Formula	Symmetry	System	Theory	Result	experiment
BaBiO3	Pm-3m	at 2 GPa	PBEsol	mean density of states in a window of roughly ±0.2 eV centred on EF 0.159 states/eV per atom	-
Ag3 Ir1 Sr4	R-3m, rhombohedral	-	WC	mean density of states in a window of roughly ±0.2 eV centred on EF 0.525 states/eV per atom	-
As3 Pb1 Pd4 Sr2	P-4m2, tetragonal	-2.25% biaxial strain in the (110) plane	rSCAN	mean density of states in a window of roughly ±0.2 eV centred on EF 0.514 states/eV per atom	-
Al1 Cu1 V1	P4/nmm, tetragonal	-0.5% biaxial strain in the (100) plane	WC	mean density of states in a window of roughly ±0.2 eV centred on EF 0.556 states/eV per atom	-
Ag1 La1 Zn2	Fm-3m, cubic	-	rSCAN	mean density of states in a window of roughly ±0.2 eV centred on EF 0.401 states/eV per atom; average Fermi velocity 4.898 10⁵ m/s	-
S	I4/mmm	-	vdW-DF3-opt2	mean density of states in a window of roughly ±0.2 eV centred on EF 0.331 states/eV per atom; average Fermi velocity 8.687 10⁵ m/s; polycrystalline shear modulus in the Voigt-Reuss-Hill approximation 13.04 GPa; Young's modulus (Voigt–Reuss–Hill average) 33.97 GPa; C11 104.6 GPa; C12 1.99 GPa	S (Fddd): Young's modulus 19.4 GPa; S (orthorhombic, Fddd): shear modulus 5.3 GPa (single crystal, 298 K, isotropic average)
Er1 La1 Li2 Si2	P-3m1, trigonal	on the lattice of LaErCu2Si2	HSE06	mean density of states in a window of roughly ±0.2 eV centred on EF 0.179 states/eV per atom; spin polarization ratio near the Fermi energy 12.61 %; maximum local spin moment 3.036 μ_B	-
Ta5Pb2C3	R-3m	on the lattice of Ta5Al2C3	PBEsol	mean density of states in a window of roughly ±0.2 eV centred on EF 0.388 states/eV per atom	-
Au1 Pd6 Pt1	P4/mmm, tetragonal	-	r²SCAN+SOC	mean density of states in a window of roughly ±0.2 eV centred on EF 1.610 states/eV per atom	-
Sr2Ni2As2N	C2/m	+1% uniaxial strain along [001]	HISS	mean density of states in a window of roughly ±0.2 eV centred on EF 0.396 states/eV per atom	-
Co3 Mo1 W2	Pmm2, orthorhombic	at 3 GPa	MS-B86bl	mean density of states in a window of roughly ±0.2 eV centred on EF 1.097 states/eV per atom	-
Ca2 Cd1 Ge3 Pt4	P-4m2, tetragonal	-	PBEsol	mean density of states in a window of roughly ±0.2 eV centred on EF 0.539 states/eV per atom; C11 126.4 GPa; C12 84.09 GPa; C13 117.9 GPa; C33 167.0 GPa; C44 32.62 GPa	-
Al1 N1 Zr3	Cmcm, orthorhombic	+2% uniaxial strain along [010]	LDA	mean density of states in a window of roughly ±0.2 eV centred on EF 0.660 states/eV per atom; strain-induced change in total energy 3.400 meV/atom; stress along the uniaxial loading direction (positive for tension) 3.021 GPa	-
MoReS4	P-6m2	at 1 GPa	LDA	mean density of states in a window of roughly ±0.2 eV centred on EF 0.624 states/eV per atom; maximum local spin moment 0.000 μ_B	-
Mg1 Mn1 Si1	P4/nmm, tetragonal	+2.4% uniaxial strain along [001]	HSE06	mean density of states in a window of roughly ±0.2 eV centred on EF 0.297 states/eV per atom; spin polarization ratio near the Fermi energy 8.46 %; maximum local spin moment 3.371 μ_B	-
Ag1 Bi1 Ca1	P-6m2, hexagonal	on the lattice of CaAgSb	r²SCAN	mean density of states in a window of roughly ±0.2 eV centred on EF 0.255 states/eV per atom	-
Cu1 La2 Ni4 Si3	P-4m2, tetragonal	-1.5% biaxial strain in the (110) plane, other dimensions held	optB88-vdW	mean density of states in a window of roughly ±0.2 eV centred on EF 0.677 states/eV per atom	-
Bi1 Sb1 Te1	P4/nmm, tetragonal	-	HSE06	mean density of states in a window of roughly ±0.2 eV centred on EF 0.327 states/eV per atom	-
Al1 Cu2 Ti1	P63/mmc, hexagonal	-1.5% biaxial strain in the (0001) plane	revTPSS	mean density of states in a window of roughly ±0.2 eV centred on EF 0.447 states/eV per atom	-
Ga2 Se1 Y2	R-3m, rhombohedral	+3% biaxial strain in the (0001) plane	MGGAC	mean density of states in a window of roughly ±0.2 eV centred on EF 0.216 states/eV per atom	-
Ag7 Al1	Fmmm, orthorhombic	+1.5% shear strain between [010] and [100]	PBEsol	mean density of states in a window of roughly ±0.2 eV centred on EF 0.284 states/eV per atom; strain-induced change in total energy 0.587 meV/atom; stress in shear 0.791 GPa	-
hexagonal GaTe	P63/mmc	at 2 GPa	rev-vdW-DF2	mean density of states in a window of roughly ±0.2 eV centred on EF 0.031 states/eV per atom	-
Al2 C2 Ta1 Ti3	P3m1, trigonal	-	vdW-DF3-opt2	mean density of states in a window of roughly ±0.2 eV centred on EF 0.372 states/eV per atom	-
NiCoSi	P4/nmm	-	mBEEF	mean density of states in a window of roughly ±0.2 eV centred on EF 0.626 states/eV per atom; spin polarization ratio near the Fermi energy -59.99 %; maximum local spin moment 0.837 μ_B	-